Simulation summary

At the GLLB-SC level, MgZnTi2O6 (R3) (+1% biaxial strain in the (0001) plane) shows a calculated lowest direct band-gap energy E_dir of 5.436 eV.
According to HSE06 hybrid DFT, ordered W0.5Mo0.5S0.75Se1.25 (Pm) has a calculated lowest direct band-gap energy E_dir of 1.645 eV.